Computed values

When trigonal Ga3P2As (P3m1, No. 156) (-1.6% biaxial strain in the (0001) plane) is calculated with PBE+D3, the me* is 0.20 m_0. We ran SevenNet-0 (machine-learned potential) on hexagonal ZrHf5N6 (P-6m2, No. 187) (at 4 GPa) and found that its atomic volume is 11.6 Å3/atom. When orthorhombic Ti2ZrPb3O9 (Pmm2, No. 25) (+3% biaxial strain in the (010) plane) is calculated with vdW-DF-C09, the theoretical lowest direct bandgap is 2.439 eV. We ran PBE0 on SiGe (P63mc) (-3% biaxial strain in the (0001) plane) and found that its theoretical lowest direct bandgap is 1.933 eV.